First-principles data

Compound  System  Theory  Remark  Result
SiO2 on strained Si0.75Ge0.25(110), lattice-matched in-plane to Si  Si dangling bond (backed by three Si, a centre of the Pb family) with added Cl near the interface, distance from interface 2 into the Si0.75Ge0.25: 0.8 Å  r²SCAN  one site in one model; the site was built around H, so may be tight; a lower structure may be missing; not checked against measurements  dissociation energy for release of a free Cl atom, defect charge q = 0 in both initial and final states 3.05 eV; Cl binding energy Eb (free-atom reference, EF at the Si0.75Ge0.25 VBM, positive = bound) 3.05 eV; energy cost of removing the bound Cl as a free atom with EF at mid-gap of Si0.75Ge0.25 3.05 eV; E_bind(Cl) (isolated-atom reference, exothermic positive, EF = E_CBM of Si0.75Ge0.25) 3.05 eV
indium dangling bond with two P neighbours and one O neighbour plus an added Cl atom, near an Al2O3/InP(001) (In-terminated) interface  0.4 Å into the InP from interface 1, its upper cation-terminated (001) face against Al2O3  HISS  one site in one model; includes a wider rearrangement of the stack; the site was built around H, so may be tight; a lower structure may be missing; the passivant also bonds to other atoms; not checked against measurements  Cl binding energy Eb (free-atom reference, EF at the InP VBM, positive = bound) 2.49 eV; energy cost of removing the bound Cl as a free atom with EF at mid-gap of InP 3.34 eV